formula & symmetry & case & functional & result & lab value \\
\hline
fcc Ir & - & - & r²SCAN+rVV10 & E$_{coh}$ 7.60 eV per atom & cohesive energy 6.93 eV per atom (fcc, 0 K) \\
Ag7AsS6 & P213 & on the r2SCAN structure & DD-r²SCANH with spin-orbit coupling & calculated band gap 1.5 eV & - \\